{"formula": "In2S2Te", "sg": "R3m", "case": "-1.5% uniaxial strain along [0001]", "xc": "r2SCAN+D3(BJ)", "average volume per atom [Å^3/atom]": 25}
{"formula": "monoclinic WAlO₄", "sg": "C2/m, monoclinic", "case": "+3% biaxial strain in the (100) plane", "xc": "r2SCAN-L", "remark": "doubtful", "harmonic mean of the directional hole effective masses [m₀]": 4.911}